Computed values

DFT-r2SCAN predicts that a sheet of MoReSe4 [Cm] (1 layer) has a density of states within about 0.2 eV of the Fermi level of 0.408 states/eV per atom.
WC predicts that the (100) surface of rutile WO₂ [P4₂/mnm] (d_slab = 10.0 Å) has a density of states within about 0.2 eV of the Fermi level of 0.333 states/eV per atom.